Simulation summary

With DFT (r2SCAN), we obtain for Y₂Mn₃Ge₅ [Ibam, #72] a largest sphere-integrated spin magnetic moment of 3.35 μB and a stabilization energy of the best altermagnetic state over the best competing magnetic state of -35 meV per magnetic atom. With DFT (r2SCAN), we obtain for Sc₆RhO₁₂ [R3̄, #148] a largest sphere-integrated spin magnetic moment of 1.25 μB.